Computed values

When C3Hf3N2V2 (I4/mmm, #139) is calculated with DFT (r2SCAN), the lowest optical phonon frequency at Γ (imaginary shown as negative) is 96.23 cm⁻¹.